Within BEEF-vdW on rev-vdW-DF2 geometries, an ordered monolayer of the phosphonic acid C8H19O3P (R-PO(OH)2 → RPO3* + H2, R = octyl) on bare Ni(111) (3.85 molecules per nm², 1 per cell) (remark: not checked against measurements; uncertain by about 0.2 μB) is found to have a spin moment change Δms of the FM slab on coating of 0.6 μB per molecule.